Simulation summary

r2SCAN predicts that Eu5Sn3H(1 0 2) surface in I4/mcm (Eu-terminated, with Sn beneath) has a change in distance of the outermost Eu atoms from the slab midplane on relaxation of -0.13 Å.
r2SCAN+rVV10 predicts that the (112) surface of CdZnSe2 in P-4m2 (ending in Se over CdZn) has a change in distance of the outermost Se atoms from the slab midplane on relaxation of 0.18 Å.
r2SCAN gives ordered Hf0.25Ti0.75N(2 0 1) surface in Cmmm (HfTi3N4-terminated, with HfTi3N4 beneath) a change in distance of the outermost N atoms from the slab midplane on relaxation of 0.05 Å, a change in distance of the outermost Ti atoms from the slab midplane on relaxation of -0.15 Å and a change in distance of the outermost Hf atoms from the slab midplane on relaxation of -0.03 Å.
r2SCAN+U predicts that AgV(SO4)2(10-11) surface in R-3 (terminated by half a layer of VO2, with O beneath) has a change in distance of the outermost V atoms from the slab midplane on relaxation of -0.88 Å.